{"formula": "SnGe₂", "sg": "I4₁/amd, No. 141", "case": "(001) surface, 9.0-Å-thick slab passivated with hydrogen", "xc": "HSE06", "IP [eV]": 4.91}
{"formula": "Al₂InScN₄", "sg": "P3m1, No. 156", "case": "(112̄0) surface, film 8.3 angstroms in thickness", "xc": "PBEsol", "IP [eV]": 4.85}
{"formula": "Bi₅SbS₃Te₆", "case": "2D form", "xc": "HSE12s", "remark": "doubtful", "IP [eV]": 5.48}
{"formula": "alpha-ReCsO₄", "case": "(001) surface, film 11.0 angstroms in thickness", "xc": "PBEsol", "IP [eV]": 7.45}